{"compound": "Sn5TeSe4", "space_group": "C2/m", "method": "r2SCAN+rVV10", "α_s (opaque sample) [%]": 38, "visible light transmittance of a 10 nm film [%]": 9, "spectral width of the hyperbolic regime [eV]": 0.00, "average interband ε₂ between 800 and 2500 nm": 25}